Calculated properties

Ag at the Σ3 (111)[1-10] symmetric tilt grain boundary (coherent twin) in fcc Cu, substituting for Cu, 6.02 solute atoms per nm² / DFT (r2SCAN) (remark: the solute's site lies off the boundary plane) / shortest silver-copper distance: 2.53 Å / q_Bader(Ag solute): -0.18 e / Δδn (normal expansion, relative to clean GB): 0.20 Å